Task: estimate the HSE06-D3(BJ)//r2SCAN+rVV10 result for the etch step (*O)SiF3 + H2O(g) → *OH + SiF3(OH)(g) (H2O breaking the last Si-O back bond; once the site has reacted with 1 HF) on F-covered SiO₂(0001) (α-quartz, 9.7 F/nm²) (A_cell = 1.44 nm²) (remark: not checked against measurements).
Answer: ΔE_ads prior to reaction (< 0 when bound) -0.28 eV, ΔE (separated reactants → separated products) 0.21 eV, reaction energy from separated reactants to adsorbed products -0.30 eV and E_des of the gaseous product 0.51 eV

Task: estimate the r2SCAN+rVV10 result for the band of the antisymmetric Hf-O stretch of O bonded to three Hf (mixed with the antisymmetric Hf-O stretch of O bonded to two Hf; skeletal bend at Hf bonded to seven O; one mode per cell) at the reacting site after the step O-H* + O-Hf(OH)3* → (O)2Hf(OH)2* + H2O (earlier: HfCl4 binds at O-H and loses Cl as HCl, then H2O replaces the grafted group's Cl with OH, releasing HCl (three times)) on OH-covered monoclinic HfO₂(-111) (2.3 terminal OH nm⁻², 2.3 bridging OH nm⁻²) (1.3 nm² per periodic cell) (remark: not checked against measurements; the product may have lower forms).
Answer: surface-normal component of the infrared intensity per cell 170 km/mol